Simulation summary

BaMgGa3 (I-4m2) | r2SCAN | E_form -0.45 eV per atom
TaTiW6 (P4/mmm) | MACE-MPA-0 (machine-learned potential) (remark: without LO-TO splitting) | highest Γ-point phonon frequency 285 cm-1